Simulation summary

P replacing S (PS) in cubic Mg7GeSe2S6 (#225) was studied in r2SCAN+rVV10, against HSE06's band edges, where its EA − EV of the dopant equals 0.69 eV and its deepest defect transition level, from the nearer of the VBM and CBM equals 0.69 eV.
N on O's site in Tl2Ta4O11 (C2/c) was studied in r2SCAN, against HSE06's band edges, where its EA − EV of the dopant equals 0.77 eV and its deepest defect transition level, from the nearer of the VBM and CBM equals 0.77 eV.
Li replacing Be (LiBe) in rhombohedral Be4BPS4 (#160) was studied in r2SCAN, against HSE06's band edges, where its EA − EV of the dopant equals 0.15 eV and its deepest defect transition level, from the nearer of the VBM and CBM equals 0.15 eV.
Within a hydrogen-like model (on r2SCAN's band mass), Cd replacing In (CdIn) in monoclinic Li5Ag4AuSc6In4O20 (#12) (remark: a hydrogen-like estimate) is found to have an EA − EV of the dopant of 0.11 eV and a deepest defect transition level, from the nearer of the VBM and CBM of 0.11 eV.